Simulation summary

Formula	Space group	System	Method	Result
Ba1 H6 Ir1 K1	F-43m	-	r2SCAN	energy separation between the two highest valence bands 0.00 eV
Pa1 Pt2 Ru1	P4/mmm	99Ru Mössbauer spectrum	r2SCAN	chemical isomer shift of Ru relative to ruthenium metal -0.38 mm/s; quadrupolar coupling constant at the Ru nucleus -0.48 mm/s; electric field gradient Vzz at Ru -6.15 ×10²¹ V/m²; EFG asymmetry parameter η at the Ru site 0.00
Cd1 Cl4 Co1	C2/m	-	r2SCAN+U+rVV10 shifted to the HSE06 gap	photon energy hν at the 1 per micron onset of direct absorption 4.54 eV; calculated onset energy in excess of the band gap Eg 0.17 eV; photon energy hν at the 10 per micron onset of direct absorption 5.28 eV; α_direct at λ = 589 nm 0.00 per μm; maximum theoretical PV efficiency for a 0.5-micrometer-thick absorber (direct absorption only) 0.0 %
Hf5 Pd1 Ru4	P4/mmm	-	r2SCAN	avg. Bader vol. (Hf) 13.1 Å3; avg. Bader vol. (Ru) 21.0 Å3; avg. Bader vol. (Pd) 21.6 Å3
In1 Na3 O6 Sc2	C2/m	-	r2SCAN	abs(CQ) for In 96.9 MHz; highest-frequency In NQR line 16.2 MHz
B12 Mg1 Sr1	P4/mmm	-	r2SCAN with spin–orbit coupling	VB spin splitting 0.00 meV; coefficient α of the SOC-induced valence-band spin splitting 0.00 eV Å; conduction-band spin splitting 0.00 meV; conduction band spin splitting parameter αc 0.00 eV Å
CaLaPd2Al4	Amm2	-	r2SCAN	abs(CQ) for La 65.6 MHz; highest-frequency La NQR line 13.3 MHz
Ru2 Sn1 Y5	I4/mcm	-	r2SCAN	cell volume per atom 25.4 Å^3/atom